Computed values

crystal & symmetry & system & method & result & lab value \\
\hline
IrBiTe & Pmn2_1 & - & DFT-HSE06 & theoretical band gap E_g 0.00 eV & - \\
K2InH5 & P4/mmm & - & DFT-HSE06 & V/N 18.0 Å3/atom & - \\
CaCrRh2 & P4/mmm & - & DFT-r2SCAN & formation enthalpy -0.14 eV per atom & - \\
Co9AgCu2 & P-1 & - & DFT-PBEsol & density of states N(E) averaged over approximately E_F ± 0.4 eV 1.180 states/eV per atom; spin polarisation near the Fermi level -72.37 %; maximum atom-resolved spin moment 1.713 Bohr magnetons & - \\
GeBiSbSe4 & - & sheet & HSE06@PBE & theoretical band gap E_g 1.04 eV & - \\
Fe4ZnGa3 & R-3m & - & DFT-r2SCAN & V/N 13.0 Å3/atom & - \\
Pd3Co & P63/mmc & +0.75% biaxial strain in the (0001) plane & DFT-r2SCAN & density of states N(E) averaged over approximately E_F ± 0.2 eV 1.080 states/eV per atom; spin polarisation near the Fermi level -76.08 %; maximum atom-resolved spin moment 2.283 Bohr magnetons & unstrained Pd3Co (phase not stated): ordered moment = 1.92 μB (for Co, neutron diffraction) \\
TiAgGa & P6_3/mmc & under biaxial strain of +0.5% in the (0001) plane & DFT-PBEsol & density of states N(E) averaged over approximately E_F ± 0.2 eV 0.885 states/eV per atom; average in-plane normal stress (+ tensile, − compressive) 1.348 GPa & - \\